Q: What does RPBE give for ordered Hf₀.₅Ti₁.₅NbN₃ in P3m1, #156 (at 4 GPa)?
A: The DOS within ~0.4 eV of E_F is 0.416 states/eV per atom.